Computed values

HSE06 hybrid DFT predicts that full-Heusler MnFe2Si has a calculated energy band gap of 0.00 eV. optB88-vdW gives AgCuCoSn [Pmmm] (under +3% shear between [010] and [100]) a calculated energy band gap of 0.00 eV. mBJ gives AlHf2NbO8 [I-4m2] a calculated energy band gap of 3.47 eV. HSE06 hybrid DFT predicts that Y3Co7Ir2 [R-3m] has a calculated energy band gap of 0.00 eV. sX-LDA gives ZnCd4S4Se [P1] (uniaxial strain ε = -0.5% along [010]) a calculated energy band gap of 1.75 eV. DFT-LDA predicts that C2H4O2SSe [Pc] (at 1.5 GPa) has a calculated energy band gap of 2.77 eV. DFT (PBEsol) gives ScPS2 [C2/c] a calculated energy band gap of 0.00 eV. DFT-LDA gives PbS [Cmcm] (at 8 GPa) a calculated energy band gap of 0.67 eV. When PbS (Fm-3m) at ambient pressure is measured, the band gap is 0.4 eV (bulk). GW (G0W0 from r²SCAN) predicts that NaSnBr3 [P1] has a calculated energy band gap of 3.49 eV. LDA (VWN) gives SiCl4 [I-43m] (at 0.5 GPa) a calculated energy band gap of 5.38 eV. HSE06 hybrid DFT gives Ag2O [Pnma] a calculated energy band gap of 0.00 eV. Measurements on Ag2O (Pn-3m) find a band gap of 1.2 eV (300 K). WC gives HfMnCoRh [F-43m] (uniaxial strain ε = +1% along [001]) a calculated energy band gap of 0.00 eV.